β-Si$_{3}$N$_{4}$ (space group P6$_{3}$/m), $\mathrm{C_{Si}}$-$\mathrm{H_{i}}$, net spin 1 μB at charge 0 and 0 μB at charge -1, in a metastable form at charge -1
functional: DD-r2SCAN
remark: one charge is never the lowest (negative U); it has rearranged away from the named sites; such values missed their lab check
vertical emission energy for recombination of a conduction band electron with the defect in charge state 0: 1.03 eV
vertical defect-to-conduction-band transition energy, initial charge -1: 3.97 eV
classical (Franck-Condon) emission energy for radiative hole capture at charge -1: 2.99 eV
vertical excitation energy from the VBM to the defect level, initial charge state 0: 5.92 eV

Ta–N bond breaking by OH⁻(aq) in the TaO(OH)$_{2}$-NHTaO(OH)$_{2}$ cluster model of an oxidized Ta nitride surface, 3 further explicit waters, etchant at 1 mol/L, hydrolysis
functional: ωB97M-V/SMD//B3LYP-D4
remark: this method missed its lab check; includes the metal's uptake of water; the metal may hold too few waters; forms with a further bridge, which can be much lower, were left out
electronic energy of the reactant complex relative to the isolated reactants: -260.1 kJ/mol
ZPE-uncorrected electronic energy of the Ta–N scission saddle point relative to the separated-reactant limit: -212.8 kJ/mol
relative electronic energy of the product complex (separated reactants set to zero): -247.9 kJ/mol